According to r2SCAN+rVV10//rev-vdW-DF2, the Si-terminated hexagonal MoSi₂(10-11) surface with a layer of adsorbed Br atoms (A = 1.07 nm²) (remark: not checked against measurements; the surface itself rearranges) has a mean energy of formation per adsorbate from Br₂(g) at 1.9 per nm² of -2.03 eV, a mean energy of formation per adsorbate from Br₂(g) at 5.6 per nm² of -1.80 eV, a mean energy of formation per adsorbate from Br₂(g) at 6.6 per nm² of -1.76 eV, a mean energy of formation per adsorbate from Br₂(g) at 7.5 per nm² of -1.71 eV and a mean energy of formation per adsorbate from Br₂(g) at 8.4 per nm² of -1.67 eV.
At the r2SCAN + T-matrix and Boltzmann transport level, P on O's site in wurtzite ZnO (P63mc) (neutral, 1 unpaired electron, 1e20 defects/cm³) (remark: this method missed its lab check; leaves out scattering by the defect's spin or reorientation; the change in the bonds probably reaches beyond the atoms calculated; the longest shear waves are probably too slow) shows a mean defect scattering rate of 0.5 THz phonons of 0.30 ns⁻¹ and a mean defect scattering rate of 1 THz phonons of 3.9 ns⁻¹.
At the ωB97M-V/C-PCM//B3LYP-D4 level, B-O bond cleavage in [BF(OH)₂-OH]⁻ by HF in aqueous solution (3 additional explicit waters, etchant concentration 1 mol/L, direct mechanism with no adduct formation, alternative to the lowest-energy path located) (remark: this method missed its lab check) shows a Δ‡G at 25 °C (greatest increase from the reactants or any preceding local minimum) of 57.6 kJ mol⁻¹.
At the transition-state theory on rev-vdW-DF2//r2SCAN+rVV10 level, the reaction BuSH → SBu* + H* (by S-H scission; BuSH = butanethiol) on amorphous InGaZnO₄ with 6.9 OH/nm² (10 Pa gas pressure, 1.16 nm² cell) (remark: this method missed its lab check on sticking probabilities; a lower path may exist; one patch of a glass that a learned potential made; the slab has a lower form; with estimated vibrations) shows a base-10 logarithm of the unimolecular rate constant from the adsorbed state in s⁻¹ at 250 °C of 8.7.
According to HSE06-D3(BJ)//r2SCAN+rVV10, the reaction Hf(OiPr)* + iPrOH(g) → Hf(OiPr)2* + H* (on O) at a top Hf atom (originally bonded to 6 O) on HfO₂(-111) (monoclinic phase, bare surface) (cell area 1.31 nm²) (remark: not checked against measurements) has an energy change on ligand uptake of -1.75 eV.
At the HSE06-D3(BJ) on r2SCAN+rVV10 geometries level, a single O₂ molecule on free-standing 1L h-BN with a triangular N-centred four-atom vacancy whose 6 edge atoms are replaced by O (physically adsorbed) shows a magnetic moment from the integrated net spin density of 2 μB and a theoretical HOMO–LUMO gap at the Γ point in a periodic sheet of 68 atoms of 4.05 eV.
At the ωB97M-V/SMD//B3LYP-D4 with no outer waters level, the aqueous half-reaction [Ru(OH)3(H2O)3] + H⁺ + e⁻ ⇌ [Ru(OH)2(H2O)4] (remark: this method missed its lab check; the method's mean absolute error on like measurements is 0.49 V) shows a standard electrode potential vs SHE of -0.26 V.
According to RPBE ΔSCF on r2SCAN+rVV10 geometries, an O atom (bonded to N, and to Si of the surface) of intact adsorbed N2O on bare, unpassivated NiSi(010) (space group No. 62, Pnma setting, b shortest) (adsorbate coverage of 0.89 per nm²) (remark: not checked against measurements; the thin slab distorts; the surface is metastable, as it has a lower form; at best metastable, as a reacted form is lower; a bond of the surface opens) has a ΔBE(O 1s) vs. O bonded to N in N₂O(g) (adsorbate-free surface work function Φ added) of -6.04 eV.
At the RPBE on rescaled rev-vdW-DF2 geometries level, subsurface C interstitial in Ru(0001) (most stable subsurface site at depths of 2.15 to 4.3 Å, 1.7 C per nm²) (remark: the same calculation in rev-vdW-DF2 missed its lab check on pure metals) shows a carbon absorption energy from CH₄ gas with release of 2 H₂ to the gas phase (positive = endothermic) of 3.14 eV and a ΔE relative to on-surface C of 1.71 eV.
According to PBEsol, layered hexagonal (held flat) AlN with Sc on 16.7% of the cation sites (clamped to the wurtzite phase's (0001) plane at +2% biaxial strain, one quasi-random Al40Sc8N48 cell) (remark: not checked against measurements) has a unit-cell edge length a of 3.251 Å and a c of 4.345 Å.
At the LDA level, the anatase polymorph of TiO₂ with 1 O-site vacancy and substitution of 1 Ti by Pb per 16 formula units (most favorable arrangement found, cell and ions relaxed, space group Pm, axes referred to ideal anatase, a ≤ b) (remark: the same calculation in PBEsol on the r2SCAN+rVV10 structure missed its lab check) shows an a-axis high-frequency permittivity ε∞ of 6.67, a bb component of the electronic dielectric tensor of 6.82 and an ε∞ along c of 6.24.
At the r2SCAN+rVV10 level, the reaction GeH4(g) → GeH3* + H* (dissociative adsorption) at the two atoms of one dimer (bare Si and bare Si) on clean Si(001)-(2×1) surface with a nearby Ga atom in the nearest equivalent top site without a bond to the reaction site (surface supercell of 2.36 nm²) (remark: this method missed its lab check on barriers) shows an energy barrier measured from the adsorbed state of 0.39 eV, an apparent activation energy (TS relative to the separated reactants) of -0.04 eV, a reverse activation barrier Ea(rev) of 2.37 eV and an overall energy barrier (largest rise from any state to a later one) of 0.39 eV.
At the transition-state theory on ωB97M-V//r2SCAN+rVV10 level, the reaction SiMe3(NMe2) → SiMe3* + NMe2* (opening one of the surface's Si-O bonds; SiMe3(NMe2) = (dimethylamino)trimethylsilane) on α-cristobalite SiO2(101) with 4.9 OCH3 per nm² (1.63 nm² cell, gas at 10 Pa) (remark: r2SCAN+rVV10 missed its lab check on sticking probabilities; a lower path may exist; a lower, reacted state exists; the product can fall back, so it assumes a further step that takes 1 s; with estimated vibrations) shows a log₁₀ of the net reaction rate per surface site (s⁻¹) at 150 °C, side reactions ignored of -38.4, a log₁₀ of the net reaction rate per surface site (s⁻¹) at 250 °C, side reactions ignored of -34.5, a log₁₀ of the net reaction rate per surface site (s⁻¹) at 350 °C, side reactions ignored of -31.8 and a log₁₀ of the net reaction rate per surface site (s⁻¹) at 450 °C, side reactions ignored of -29.8.
At the optB86b-vdW on r2SCAN geometries level, silver diffusion by exchange with a vacancy in WSi₂ (No. 139) (substituting for W, as a complex with a vacant W site) (remark: the same calculation in r2SCAN missed its lab check; may not be converged with the cell's size; an upper bound) shows a diffusion activation energy at constant vacancy concentration of 6.27 eV.
According to rev-vdW-DF2, the band of the twist of SiH2 bonded to two Si (one mode per cell) at the reacting site before the step H* + H* → H2(g) (with both atoms from the first of two neighbouring top atoms that aren't dimerised (SiH-H and GeH-H); each site atom also has an outer H) on H:Si(001)-2×1 (simulation cell of 2.4 nm²) (remark: not checked against measurements) has an out-of-plane IR intensity per cell of 0.0 km/mol.
According to DD-r2SCAN, a silicon antisite on the nitrogen site (Si_N) in beta-Si₃N₄ (N site surrounded by 3 Si atoms averaging 1.74 Å away, m_tot(q = 0) = 1 μB, m_tot(q = -1) = 0 μB, q = 0 not in its ground-state configuration) (remark: one charge is never the lowest (negative U); from an extrapolated curve; such barriers missed their lab check, and real ones can be far lower) has a classical hole trapping barrier from configuration-coordinate potential energy curves, defect charge -1 before capture of 1.55 eV.
At the LAK on r2SCAN geometries level, an O atom (bonded to 4 In at 2.13 to 2.39 Å) in amorphous mixed oxide of indium, gallium and zinc in the atomic proportions 3:1:1 (quenched, defect-free, sample ID 4) (remark: such values missed their lab check; a learned potential made the glass) shows a ¹⁷O C_Q of 1.08 MHz.
At the ωB97M-V//ωB97X-D3(BJ) level, the gas-phase dissociation MoOCl3 → MoOCl2 + Cl (remark: not checked against measurements) shows a ΔE_diss(0 K) of 3.22 eV.
At the r2SCAN + transition-state theory with a kT/h prefactor level, an O vacancy close to the o-Hf₀.₅Zr₀.₅O₂(100)/a-SiO₂ heterointerface (5.0 Å into the amorphous SiO2 from interface 1, total charge 0, reaction: Si-Si + a free H atom → Si• + H-Si, or a bridge of H) (remark: one path at one site in one model; may include a change elsewhere in the stack; not checked against measurements) shows a base-10 logarithm of the reverse rate constant (s⁻¹) including zero-point energy at 125 °C of -3.9 and a base-10 logarithm of the reverse rate constant (s⁻¹) including zero-point energy at 400 °C of 3.2.
At the DD-PBE0 level, the interstitial O₂ molecule in In₂O₃ (amorphous) (cavity-adjacent position occupied in the 0 charge state by spin-triplet O₂, both O atoms uncoordinated by metal) (remark: a learned potential made the glass; not checked against measurements, and a related check on crystals missed; one site in one model) shows a (0/−) thermodynamic transition level below the conduction band edge of -0.15 eV.
At the r2SCAN level, a Ga atom (with a share of the trapped electrons; neighbours O at 1.90, 1.98, 2.01 and 2.11 Å; nearest metal Ga at 2.61 Å; 1.56 Å from the defect) at an O vacancy (charge 0; the missing O was bonded to 3 Ga; nearest metals Ga at 1.4 Å, Ga at 1.6 Å, Ga at 2.3 Å, Ga at 3.4 Å and Zn at 3.4 Å) in amorphous Ga-Zn oxide (Ga:Zn = 2:1) (remark: not checked against measurements; a learned potential made the glass; with the core hole its sign may differ) shows a ΔEB(Ga 1s, initial state) with respect to the pristine-film Ga average of 0.16 eV and a Ga 1s binding energy shift in the initial-state approximation, relative to the same atom without the defect of 0.20 eV.
According to r2SCAN+rVV10, the reaction [C2H3O2]* + Ru(EtCp)(dmpd) → dmpd* + [C2H3O2]Ru(EtCp)* (Ru(EtCp)(dmpd) = (2,4-dimethylpentadienyl)(ethylcyclopentadienyl)ruthenium) at a full inhibitor layer of acetic acid (bound by AcOH → C2H3O2* + ½ H2; 5.6 per nm²) on TiN (100), bare (supercell area of 1.78 nm²) (remark: not checked against measurements; from a constrained structure, not a true saddle) has an apparent barrier (transition state vs. separated reactants) of 5.03 eV.
According to r2SCAN, interstitial O at the I2 stacking fault on (0001) in Ti (P63/mmc) has a nearest-neighbor distance of O at the most stable fault site of 2.065 Å, a dNN(O) far from the fault of 2.073 Å and a relaxation volume far from the fault of 3.3 Å3.
According to PBEsol on r2SCAN geometries, Ru migration by the interstitial mechanism in Ta (Im-3m) (remark: the same calculation in r2SCAN missed its lab check; a lower path may be missing) has an energy of the highest transition state relative to the substitutional impurity of 4.74 eV.
At the rev-vdW-DF2 level, PH adsorbed on Ni-terminated δ-Ni2Si(100) (axes b < a < c) shows a minimum bond length from adsorbed-species phosphorus to surface nickel of 2.20 Å, a minimum bond length from adsorbed-species phosphorus to surface silicon of 2.81 Å and a P–H bond distance in the adsorbate of 1.44 Å.
At the r2SCAN molecular dynamics level, one impact of a neutral 35 eV Ar atom on clean Cu(111) (normal incidence, impact parameters 0.71 and 1.90 Å to two top-layer Cu atoms, slab at 0 K, depth measured from the topmost host atom, positive inward) (remark: one trajectory, not a mean) shows an instantaneous projectile kinetic energy (t = 29.8 fs) of 8.32 eV, an instantaneous projectile kinetic energy (t = 43 fs) of 3.63 eV, an instantaneous projectile kinetic energy (t = 69 fs) of 5.60 eV, an instantaneous projectile kinetic energy (t = 81.4 fs) of 5.81 eV, an instantaneous projectile kinetic energy (t = 93.6 fs) of 5.86 eV and an instantaneous projectile kinetic energy (t = 118 fs) of 5.86 eV.
At the HSE06 level, O-site F in amorphous Ga-Zn mixed oxide ([Ga]:[Zn] = 1:5) (n-type limit (EF at the CBM), chemical potentials set by ½F₂ and ½O₂, original first shell of the O site: Ga at 1.84 Å, Zn at 1.96, 2.06 and 2.15 Å) (remark: a learned potential made the glass; not checked against measurements; one site in one model) shows an E^f (q = +1) of -0.30 eV.
According to r2SCAN with HSE06 band edges, interstitial molybdenum (Moᵢ) in GaAl₇N₈ (No. 8) (ordered phase of the alloy) (remark: a lower state may be missing; the guest may have taken a host atom's site; less sure for a partly filled d or f shell; an unsure finite-size correction; the host's gap may be too narrow) has a (5+/3+) thermodynamic transition level above the valence band edge of 0.77 eV and a (5+/3+) thermodynamic transition level below the conduction band edge of 4.46 eV.
According to r2SCAN-D4//ωB97X-D3(BJ), the ionizing electron–CH₂OH collision producing CH₂ + OH⁺ + 2e in the gas phase (parent molecule: hydroxymethyl radical) (remark: not checked against measurements) has a 0 K thermochemical limit for the reaction of 17.38 eV.
At the PBEsol + non-self-consistent spin-orbit coupling on rescaled r2SCAN geometries level, an isolated 0.64 nm thick (110) slab of IrAl (No. 221) (slab of 3 atomic layers, ordered Cl adlayer (7.9 atoms/nm²) on the top surface, 300 K, transport along [1-10]) (remark: not checked against measurements; the adsorbed atoms are so close that they probably repel and overlap) shows a ballistic-limit G/W (chemical potential shift Δμ = -0.2 eV) of 3.84 G₀/nm, a ballistic-limit G/W (chemical potential shift Δμ = -0.1 eV) of 3.67 G₀/nm, a ballistic-limit G/W (chemical potential shift Δμ = +0.1 eV) of 3.05 G₀/nm and a ballistic-limit G/W (chemical potential shift Δμ = +0.2 eV) of 2.90 G₀/nm.
At the RPBE//rev-vdW-DF2 level, W(C₆H₆)₂ on W(110) (remark: the same calculation in rev-vdW-DF2 missed its lab check) shows an Ead (negative = bound) of -0.06 eV and a formation energy referenced to solid W and gas-phase CH₄ and H₂ of 16.84 eV.
At the HSE06-D3(BJ)//r2SCAN+rVV10 level, the reaction Si2H6(g) → Si2H5* + H* (dissociative adsorption; Si2H5 goes to the Ge atom and H to the Ga atom) at the two atoms of one dimer (bare Ge and bare Ga) on bare Ge(001)-2×1 surface (surface supercell of 2.56 nm²) (remark: r2SCAN+rVV10 missed its lab check on barriers) shows an energy barrier measured from the adsorbed state of 0.73 eV, an apparent activation energy (TS relative to the separated reactants) of 0.00 eV, a reverse activation barrier Ea(rev) of 1.35 eV and an overall energy barrier (largest rise from any state to a later one) of 0.73 eV.